Computed values

Task: estimate the ωB97M-V//r2SCAN+rVV10 result for methoxo(methyl)bis(methylcyclopentadienyl)hafnium adsorbed on a full inhibitor layer of acetic acid (bound by AcOH + OH* → C2H3O2* + H2O; 6.7 per nm²), less one molecule per cell, on amorphous HfO2 with 6.7 OH per nm² (1.19 nm² cell) (remark: not checked against measurements; one patch of a glass that a learned potential made).
Answer: molecular adsorption energy, E(surface + molecule) − E(surface) − E(molecule) -0.88 eV

Task: estimate the r2SCAN+rVV10 result for (cyclopentadienyl)tris(dimethylamido)hafnium adsorbed on a full inhibitor layer of butylphosphonic acid (bound by BuPO3H2 → PC4H10O3* + ½ H2; 5.4 per nm²) on pristine W(110) (1.48 nm² of surface per supercell) (remark: not checked against measurements).
Answer: molecular adsorption energy, E(surface + molecule) − E(surface) − E(molecule) -0.69 eV

Q: What does optB88-vdW//r2SCAN+rVV10 give for bis(ethylbenzene)molybdenum adsorbed on a full inhibitor layer of acetic acid (bound by AcOH → C2H3O* + O* + ½ H2; 3.9 per nm²) on pristine Mo(110) (1.54 nm² of surface per supercell) (remark: not checked against measurements; its electronic state is in doubt)?
A: The molecular adsorption energy, E(surface + molecule) − E(surface) − E(molecule) is -1.47 eV.

Q: What does rev-vdW-DF2//r2SCAN+rVV10 give for tetrakis(tert-butoxo)hafnium adsorbed on a full inhibitor layer of (dimethylamino)trimethylsilane (bound by SiMe3(NMe2) + H* → SiC3H9* + C2H7N; 2.8 per nm²), less one molecule per cell, on amorphous SiO2 with 4.1 OH/nm² (1.45 nm² of surface per supercell) (remark: not checked against measurements; one patch of a glass that a learned potential made; the slab has a lower form)?
A: The molecular adsorption energy, E(surface + molecule) − E(surface) − E(molecule) is -0.82 eV.

Q: What does r2SCAN+rVV10 give for RuO4 adsorbed on a full inhibitor layer of HCOOH (bound by HCOOH → CHO2* + ½ H2; 6.7 per nm²) on bare Cu(111) (1.48 nm² cell) (remark: not checked against measurements; the inhibitors move aside, over an unknown barrier)?
A: The molecular adsorption energy, E(surface + molecule) − E(surface) − E(molecule) is -1.59 eV.

Q: What does optB88-vdW//r2SCAN+rVV10 give for RuO4 adsorbed on a full inhibitor layer of bis(dimethylamino)dimethylsilane (bound by SiMe2(NMe2)2 → SiC6H17N2* + ½ H2; 1.9 per nm²), less one molecule per cell, on pristine Ru(0001) (1.57 nm² of surface per supercell) (remark: not checked against measurements)?
A: The molecular adsorption energy, E(surface + molecule) − E(surface) − E(molecule) is -4.46 eV.

Task: estimate the optB88-vdW//r2SCAN+rVV10 result for MoO2Cl2 adsorbed on a full inhibitor layer of benzotriazole (bound by benzotriazole + NH2* → C6H4N3* + NH3; 3.4 per nm²), less one molecule per cell, on amorphous Si3N4 with 4.3 NH2 and 4.3 NH per 100 Å² of surface (1.16 nm² of surface per supercell) (remark: not checked against measurements; one patch of a glass that a learned potential made; the slab has a lower form).
Answer: molecular adsorption energy, E(surface + molecule) − E(surface) − E(molecule) -1.28 eV

Q: What does RPBE//r2SCAN+rVV10 give for bis(tert-butylimido)bis(dimethylamido)molybdenum adsorbed on clean TiN(100) surface (1.78 nm² of surface per supercell) (remark: not checked against measurements)?
A: The molecular adsorption energy, E(surface + molecule) − E(surface) − E(molecule) is 0.49 eV.

Task: estimate the ωB97M-V//r2SCAN+rVV10 result for H2 adsorbed on a full inhibitor layer of hexamethyldisilazane (bound by SiMe3(NHSiMe3) + H* → SiC3H9* + SiC3H11N; 2.7 per nm²) on amorphous Al2O3 with 7.2 OH per nm² (1.11 nm² cell) (remark: r2SCAN+rVV10 missed its lab check on layers' densities and losses; one patch of a glass that a learned potential made; the slab has a lower form).
Answer: molecular adsorption energy, E(surface + molecule) − E(surface) − E(molecule) -0.07 eV

Task: estimate the optB88-vdW//r2SCAN+rVV10 result for tetrakis(dimethylamido)hafnium adsorbed on a full inhibitor layer of acetic acid (bound by AcOH + OH* → C2H3O2* + H2O; 4.1 per nm²), less one molecule per cell, on amorphous MoO3 with 4.1 × 10¹⁴ OH/cm² (model of Mo native oxide) (1.46 nm² of surface per supercell) (remark: not checked against measurements; a structure isn't fully relaxed; its electronic state is in doubt; one patch of a glass that a learned potential made; the reference layer relaxed to a lower form).
Answer: molecular adsorption energy, E(surface + molecule) − E(surface) − E(molecule) -1.78 eV

Q: What does optB88-vdW//r2SCAN+rVV10 give for HfCl4 adsorbed on a full inhibitor layer of (dimethylamino)trimethylsilane (bound by SiMe3(NMe2) + H* → SiC3H9* + C2H7N; 3.9 per nm²) on amorphous Ta2O5 with 4.7 OH/nm² (1.27 nm² of surface per supercell) (remark: not checked against measurements; one patch of a glass that a learned potential made; the slab has a lower form)?
A: The molecular adsorption energy, E(surface + molecule) − E(surface) − E(molecule) is -0.60 eV.